First-principles data

At the ωB97M-V//r2SCAN+rVV10 level, AsH3 adsorbed on bare monoclinic HfO2(-111) (coverage 0.76 per nm², intact) (remark: not checked against measurements) shows an E<sub>ads</sub> (negative for stable adsorption) of -0.67 eV.
According to RPBE-D3//r2SCAN+rVV10, Zr(NMe2)4 adsorbed on hydroxylated bixbyite Y2O3(111), with 3.1 bridging OH per nm² (coverage 0.52 per nm², intact) (remark: not checked against measurements) has an E<sub>ads</sub> (negative for stable adsorption) of -1.88 eV.
According to HSE06-D3//r2SCAN+rVV10, BiCl<sub>3</sub> adsorbate on a hydroxylated α-Al<sub>2</sub>O<sub>3</sub>(0001) surface with a bridging OH coverage of 15.3 per nm² (coverage 0.73 per nm², intact) (remark: not checked against measurements) has an E<sub>ads</sub> (negative for stable adsorption) of -2.23 eV.
At the RPBE//rev-vdW-DF2 level, cyclic C(CH<sub>2</sub>CH<sub>3</sub>)(SiCl<sub>3</sub>)CHCHCHCH adsorbed on Si-terminated NiSi<sub>2</sub>(111) (remark: the same calculation in rev-vdW-DF2 missed its lab check) shows an adsorption energy (negative values indicate binding) of 0.40 eV and an E<sub>f</sub> (vs. CH<sub>4</sub>(g), SiH<sub>4</sub>(g), HCl(g), H<sub>2</sub>(g)) of 6.60 eV.
At the RPBE-D3//r2SCAN+rVV10 level, HNEt2 adsorbed on Si(100)-(2×1), with one H on each dimer atom (coverage 0.85 per nm², intact) (remark: not checked against measurements) shows an E<sub>ads</sub> (negative for stable adsorption) of -0.34 eV.
At the optB88-vdW//rev-vdW-DF2 level, SiH<sub>3</sub>N(C(CH<sub>3</sub>)(NCH(CH<sub>3</sub>)<sub>2</sub>))(CH(CH<sub>3</sub>)<sub>2</sub>)(ads) on CoSi<sub>2</sub>(110) with Co/Si surface termination (remark: the same calculation in rev-vdW-DF2 missed its lab check; some starts fell apart, so it may be short-lived) shows an adsorption energy (negative values indicate binding) of -0.89 eV and an E<sub>f</sub> (vs. CH<sub>4</sub>(g), NH<sub>3</sub>(g), SiH<sub>4</sub>(g), H<sub>2</sub>(g)) of 5.48 eV.
At the HSE06-D3//r2SCAN+rVV10 level, SiH<sub>3</sub>(NiPr<sub>2</sub>) on clean AlN(10-10) (coverage 1.08 per nm², intact) (remark: not checked against measurements; at best metastable, as a reacted form is lower in r2SCAN+rVV10) shows an E<sub>ads</sub> (negative for stable adsorption) of -1.91 eV.
According to HSE06-D3//r2SCAN+rVV10, Zr(NEtMe)4 adsorbed on α-cristobalite SiO2(101) with 4.9 single silanols per nm² (coverage 0.61 per nm², intact) (remark: the same calculation in r2SCAN+rVV10 missed its lab check; at best metastable, as a reacted form is lower in r2SCAN+rVV10) has an E<sub>ads</sub> (negative for stable adsorption) of -1.17 eV.
At the RPBE//rev-vdW-DF2 level, Al(N(CH3)2)F2 adsorbed on Al/Co-terminated CoAl(110) (remark: the same calculation in rev-vdW-DF2 missed its lab check) shows an adsorption energy (negative values indicate binding) of -1.11 eV and an energy of formation from Al(s), CH<sub>4</sub>(g), NH<sub>3</sub>(g), HF(g) and H<sub>2</sub>(g) of -1.50 eV.
At the r2SCAN+rVV10 level, NMe3 adsorbed on bare RuO2(110) (coverage 0.85 per nm², intact) (remark: this method missed its lab check; the slab's magnetism is unchecked; the slab's magnetism is probably much exaggerated) shows an E<sub>ads</sub> (negative for stable adsorption) of -1.88 eV.
According to r2SCAN+rVV10, atomic F adsorbed on bare tetragonal SrTiO3(001), SrO-ended (coverage 0.83 per nm²) (remark: not checked against measurements; the real surface's reconstruction is left out) has an E<sub>ads</sub> (negative for stable adsorption) of -3.26 eV and an E<sub>ad</sub> referenced to 0.5 F<sub>2</sub> of -2.39 eV.
According to rev-vdW-DF2//r2SCAN+rVV10, OH adsorbed on the clean α-MoO<sub>3</sub>(010) surface (coverage 0.77 per nm², intact) (remark: not checked against measurements) has an E<sub>ads</sub> (negative for stable adsorption) of -0.22 eV.